Task: estimate the r2SCAN+rVV10 result for orthorhombic Bi₂SnSe₄ (No. 63).
Answer: C44 0.7 GPa, C55 13.9 GPa and C66 31.4 GPa

Q: What does r²SCAN give for monoclinic La₂ScHfP₄ (No. 10)?
A: The C44 is 79.2 GPa, the C55 is 78.2 GPa, the C66 is 59.9 GPa, the C15 is -22.7 GPa, the C25 is 23.0 GPa and the C35 is -0.4 GPa.

Task: estimate the r2SCAN+U result for monoclinic CaV₂O₄ (No. 14).
Answer: C44 92.6 GPa, C55 94.4 GPa, C66 112 GPa, C15 2.1 GPa, C25 -0.8 GPa and C35 9.4 GPa

Q: What does r2SCAN+rVV10 give for monoclinic BaMgSnTe₃ (No. 11)?
A: The C11 is 38.6 GPa, the C12 is 25.4 GPa, the C13 is 5.5 GPa, the C22 is 59.5 GPa, the C23 is 8.2 GPa and the C33 is 45.7 GPa.

Q: What does r2SCAN+U give for rhombohedral Ba₃Mn₂O₈ (No. 166)?
A: The C11 is 117 GPa, the C12 is 55.6 GPa, the C13 is 54.5 GPa, the C33 is 153 GPa, the C44 is 37.5 GPa and the C14 is -6.8 GPa.

Q: What does r²SCAN give for ScTi2 (Cmcm)?
A: The C44 is 40.7 GPa, the C55 is 48.1 GPa and the C66 is 39.4 GPa.

Q: What does r²SCAN give for monoclinic Au₅In (No. 12)?
A: The C44 is 25.2 GPa, the C55 is 13.4 GPa, the C66 is 25.6 GPa, the C15 is 1.5 GPa, the C25 is -0.6 GPa and the C35 is -1.0 GPa.

Q: What does r2SCAN+rVV10 give for monoclinic La₆P₂OSe₃ (No. 12)?
A: The C46 is -11.9 GPa.

Task: estimate the r²SCAN result for cubic HfTiMnIr (No. 216).
Answer: C11 394 GPa, C12 120 GPa and C44 81.8 GPa

Q: What does r²SCAN give for tetragonal Ag₂Zn₉Ga (No. 123) (remark: elastically unstable)?
A: The C11 is 120 GPa, the C12 is 82.7 GPa, the C13 is 68.6 GPa, the C33 is 131 GPa, the C44 is -32.8 GPa and the C66 is -0.1 GPa.

Q: What does r2SCAN+rVV10 give for Cs2MnTe2 (Ibam)?
A: The C11 is 27.7 GPa, the C12 is 12.5 GPa, the C13 is 11.3 GPa, the C22 is 33.5 GPa, the C23 is 6.0 GPa and the C33 is 40.5 GPa.

Task: estimate the r2SCAN+rVV10 result for triclinic Cs₄In₂S₅ (No. 2).
Answer: C24 -3.5 GPa, C25 0.0 GPa, C26 -0.1 GPa, C34 3.9 GPa, C35 0.8 GPa and C36 -2.5 GPa

Task: estimate the r²SCAN result for monoclinic Sc₃Zr₂In₄ (No. 12).
Answer: C44 51.5 GPa, C55 36.6 GPa, C66 66.4 GPa, C15 31.6 GPa, C25 -18.5 GPa and C35 -7.3 GPa

Task: estimate the r²SCAN result for tetragonal Hf₂NbIn (No. 123).
Answer: C11 154 GPa, C12 111 GPa, C13 91.4 GPa, C33 145 GPa, C44 80.2 GPa and C66 68.0 GPa

Task: estimate the r²SCAN result for tetragonal Tc₅Si₃ (No. 140).
Answer: C11 461 GPa, C12 240 GPa, C13 177 GPa, C33 434 GPa, C44 102 GPa and C66 111 GPa

Task: estimate the r²SCAN result for monoclinic CoMnS₄ (No. 14).
Answer: C11 232 GPa, C12 38.9 GPa, C13 63.0 GPa, C22 225 GPa, C23 44.5 GPa and C33 208 GPa